Computed values

At the HSE level, NaLiTiO3 [C2/c] shows a calculated least direct gap of 4.12 eV and a density of 3.63 g/cm³.
According to HSE, K2Ba2OTe2 [I4/mmm] has a calculated least direct gap of 3.32 eV, a density of 4.08 g/cm³ and an energy above competing phases of 57 meV/atom.
According to HSE, VO2F [Cc] has a calculated least direct gap of 3.32 eV.
According to HSE, Lu3O4Cl [P4/mmm] has a calculated least direct gap of 2.97 eV.
At the HSEsol level, RbNbBr8 [I-4m2] shows a calculated least direct gap of 2.53 eV, a density of 2.81 g/cm³ and an energy above competing phases of 82 meV/atom.
According to r2SCAN0, TlCaHfF7 [Cmcm] has a calculated least direct gap of 7.74 eV, a calculated band gap with spin-orbit coupling of 7.39 eV, a density of 5.72 g/cm³ and an energy above competing phases of -4 meV/atom.
At the HSE level, HfMoO4(TeO3) [P-1] shows a calculated least direct gap of 4.96 eV.
According to rev-vdW-DF2, rucklidgeite (PbBi2Te4) has a calculated least direct gap of 0.40 eV.
At the HSE level, LaCuSeS [P1] shows a calculated least direct gap of 1.81 eV.
At the HSE level, Pb5Te4Se [I4/mmm] shows a calculated least direct gap of 0.86 eV.
According to HSE, Ag2SrGeS4 [I-42m] has a calculated least direct gap of 1.86 eV.
At the HSE level, CsCuS [Cmcm] shows a calculated least direct gap of 2.62 eV.
According to HSEsol, Ba2SrTeO6 [C2/m] has a calculated least direct gap of 5.66 eV and a density of 6.33 g/cm³.
According to HSE, BaTbCuO2(BO3) [P4bm] (remark: 4f levels left out) has a calculated least direct gap of 3.80 eV.
At the HSE level, LiHoO2 [P21/c] (remark: 4f levels left out) shows a calculated least direct gap of 5.67 eV.
According to HSE, Ga4SnTe4Se [R3m] has a calculated least direct gap of 0.79 eV.
According to r2SCAN+rVV10, HgMnCl4 [R-3m] has a calculated least direct gap of 2.15 eV.
According to GGA-PBE, CsInI4 [F222] has a calculated least direct gap of 2.52 eV.
According to HSE, HgAu2O4 [I41/a] has a calculated least direct gap of 2.15 eV.
According to HSE, Cs2Cu2SnSe4 [C222] has a calculated least direct gap of 1.38 eV, a density of 5.25 g/cm³ and an energy above competing phases of 38 meV/atom.
According to GGA-PBE, Fe3O4Br [Cc] has a calculated least direct gap of 0.90 eV.
According to HSE, RbHo(SO4)2 [P-3m1] (remark: 4f levels left out) has a calculated least direct gap of 7.43 eV.
According to HSE, TlBiO2 [R-3m] has a calculated least direct gap of 0.29 eV.
According to r²SCAN, CrMoF6 [R-3] has a calculated least direct gap of 2.39 eV.